First-principles data

When trigonal Sn2CuNi in P-3m1 is calculated with DFT-LDA, the near-Fermi-level density of states (DOS, window half-width ≈ 0.2 eV) is 0.396 states/eV per atom and the ⟨vF⟩ is 8.584 10⁵ m/s.
When the (100) facet of tetragonal RhCuSrSb2 in P4/nmm (9.1-Å-thick slab) is calculated with WC, the near-Fermi-level density of states (DOS, window half-width ≈ 0.2 eV) is 0.516 states/eV per atom.
When the (110) facet of tetragonal ordered Hf0.2Zr0.8C in I4/mmm (7.0-Å-thick slab) is calculated with r2SCAN meta-GGA, the near-Fermi-level density of states (DOS, window half-width ≈ 0.2 eV) is 0.138 states/eV per atom.
When the (10-10) facet of hexagonal NiPt5 in P-62m (16.3-Å-thick slab) is calculated with HSE06 hybrid DFT (remark: doubtful: the cells may be in different spin or electronic states, so their differences needn't come from the stated change), the near-Fermi-level density of states (DOS, window half-width ≈ 0.2 eV) is 0.538 states/eV per atom, the near-EF spin polarization is -41.38 % and the maximum local spin moment is 1.470 μB.
When hexagonal AuIr2La3Mg3 in P-62m is calculated with DFT (PBEsol), the near-Fermi-level density of states (DOS, window half-width ≈ 0.2 eV) is 0.695 states/eV per atom, the VRH shear modulus G is 29.02 GPa, the isotropic Young's modulus in the Voigt–Reuss–Hill (VRH) scheme is 77.73 GPa, the elastic modulus C11 is 111.1 GPa, the elastic modulus C12 is 55.67 GPa and the elastic modulus C13 is 70.96 GPa.
We ran DFT-LDA on the (010) facet of orthorhombic AlZn2PdPt2Ti3 in Amm2 (12.8-Å-thick slab) and found that its near-Fermi-level density of states (DOS, window half-width ≈ 0.2 eV) is 0.883 states/eV per atom.
We ran r2SCAN-L on the (11-20) facet of rhombohedral RhNb4 in R-3m (9.1-Å-thick slab) and found that its near-Fermi-level density of states (DOS, window half-width ≈ 0.2 eV) is 1.070 states/eV per atom.
We ran r2SCAN meta-GGA on the (110) facet of cubic Zn2HfSc in Fm-3m (6.9-Å-thick slab) and found that its near-Fermi-level density of states (DOS, window half-width ≈ 0.2 eV) is 0.919 states/eV per atom.
When the (001) facet of monoclinic Ni3Ru4 in C2/m (7.6-Å-thick slab) is calculated with DFT-LDA, the near-Fermi-level density of states (DOS, window half-width ≈ 0.2 eV) is 1.417 states/eV per atom.
When the (001) surface of Ba8AuIn2 in C2/m (7.6 Å film) is calculated with DFT (PBEsol), the near-Fermi-level density of states (DOS, window half-width ≈ 0.2 eV) is 1.150 states/eV per atom.
When hexagonal FeTaB4 in P6/mmm is calculated with r2SCAN+rVV10 (remark: doubtful: the cells may be in different spin or electronic states, so their differences needn't come from the stated change), the near-Fermi-level density of states (DOS, window half-width ≈ 0.2 eV) is 0.319 states/eV per atom.
We ran MS1 on the (010) facet of orthorhombic MoAs2 (molybdenum diarsenide) in Cmc21 (11.7-Å-thick slab) and found that its near-Fermi-level density of states (DOS, window half-width ≈ 0.2 eV) is 0.281 states/eV per atom.
We ran rMS-RPBEl on cubic NiIrTiSc in F-43m and found that its near-Fermi-level density of states (DOS, window half-width ≈ 0.2 eV) is 0.799 states/eV per atom and its ⟨vF⟩ is 3.436 10⁵ m/s.
When the (110) facet of tetragonal Zn4Pt5Fe in P4/mmm (7.9-Å-thick slab) is calculated with r2SCAN+rVV10, the near-Fermi-level density of states (DOS, window half-width ≈ 0.2 eV) is 0.415 states/eV per atom, the near-EF spin polarization is -27.64 % and the maximum local spin moment is 3.429 μB.
When a (11-20)-oriented slab of TlVF2 (ca. 10 Å thick, in the ordered crystal's own setting) is calculated with HSE06 hybrid DFT, the near-Fermi-level density of states (DOS, window half-width ≈ 0.2 eV) is 0.117 states/eV per atom, the near-EF spin polarization is 12.08 % and the maximum local spin moment is 2.425 μB.
We ran DFT-LDA on a (111)-oriented slab of In3Yb (approx. thickness 8 Å, Pb instead of the outermost In) (remark: doubtful) and found that its near-Fermi-level density of states (DOS, window half-width ≈ 0.2 eV) is 0.762 states/eV per atom.
We ran HSE03+SOC on the (11-20) facet of trigonal Mo2Ta2CN in P-3m1 (9.3-Å-thick slab) and found that its near-Fermi-level density of states (DOS, window half-width ≈ 0.2 eV) is 0.475 states/eV per atom.
We ran HISS on the (100) surface of YFe4Si2 in P42/mnm (10.5 Å film) and found that its near-Fermi-level density of states (DOS, window half-width ≈ 0.2 eV) is 0.296 states/eV per atom, its near-EF spin polarization is 11.46 % and its maximum local spin moment is 3.120 μB.
We ran vdW-DF-cx on a (100)-oriented slab of Pd2SrSi2 (≈8-Å-thick layer) and found that its near-Fermi-level density of states (DOS, window half-width ≈ 0.2 eV) is 0.623 states/eV per atom.
When the (100) facet of tetragonal InPtMg2Sr in I4mm (13.1-Å-thick slab) is calculated with r2SCAN+SOC, the near-Fermi-level density of states (DOS, window half-width ≈ 0.2 eV) is 0.510 states/eV per atom.
When L10 NiFe in P4/mmm is calculated with DFT (PBEsol), the near-Fermi-level density of states (DOS, window half-width ≈ 0.2 eV) is 0.636 states/eV per atom, the ⟨vF⟩ is 4.494 10⁵ m/s, the near-EF spin polarization is -29.62 % and the maximum local spin moment is 2.522 μB. Measurements on Fe0.5Ni0.5 (alloy, Fm-3m) find an ordered moment of 2.6 μB (for Fe, neutron diffraction and magnetometry).
We ran DFT (PBEsol) on a (100) film of SrCu2As2 (about 11 Å thick (on the ordered crystal's own axes), with Ni for the outermost Cu) and found that its near-Fermi-level density of states (DOS, window half-width ≈ 0.2 eV) is 0.490 states/eV per atom.
When the (0001) facet of trigonal AlCu2Ni3 in P-3m1 (6.2-Å-thick slab) is calculated with BEEF-vdW (remark: doubtful), the near-Fermi-level density of states (DOS, window half-width ≈ 0.2 eV) is 1.103 states/eV per atom.
When NiAu2Zn in P4mm is calculated with r2SCAN meta-GGA, the near-Fermi-level density of states (DOS, window half-width ≈ 0.2 eV) is 0.377 states/eV per atom and the ⟨vF⟩ is 6.677 10⁵ m/s.
We ran r2SCAN meta-GGA on the (11-20) facet of rhombohedral Ba2N (dibarium nitride) in R-3m (5.9-Å-thick slab) and found that its near-Fermi-level density of states (DOS, window half-width ≈ 0.2 eV) is 0.593 states/eV per atom.
When the (010) facet of orthorhombic CoZr4 in Ibam (18.9-Å-thick slab) is calculated with r2SCAN meta-GGA, the near-Fermi-level density of states (DOS, window half-width ≈ 0.2 eV) is 1.095 states/eV per atom.
We ran r2SCAN meta-GGA on the (010) facet of monoclinic NiHf2Ge2 in C2/m (3.9-Å-thick slab) and found that its near-Fermi-level density of states (DOS, window half-width ≈ 0.2 eV) is 0.622 states/eV per atom.
When a (100)-oriented slab of Ni2Co3Fe2 (ca. 8 Å thick, in the ordered crystal's own setting) is calculated with HSE06 hybrid DFT, the near-Fermi-level density of states (DOS, window half-width ≈ 0.2 eV) is 0.326 states/eV per atom, the near-EF spin polarization is -14.42 % and the maximum local spin moment is 3.399 μB.
We ran DFT (PBEsol) on a (100)-oriented slab of Pd7ScGe2 (ca. 8 Å thick, in the ordered crystal's own setting) and found that its near-Fermi-level density of states (DOS, window half-width ≈ 0.2 eV) is 0.397 states/eV per atom.
We ran HSE06 hybrid DFT on the (001) facet of orthorhombic Ir2Cr in Cmcm (4.2-Å-thick slab) and found that its near-Fermi-level density of states (DOS, window half-width ≈ 0.2 eV) is 0.819 states/eV per atom.
We ran OFR2 on MgTi2Pt2 in P4/mbm and found that its near-Fermi-level density of states (DOS, window half-width ≈ 0.2 eV) is 0.563 states/eV per atom.
We ran HSE12 on Hf3RhCu2 in P4/mmm and found that its near-Fermi-level density of states (DOS, window half-width ≈ 0.2 eV) is 0.663 states/eV per atom.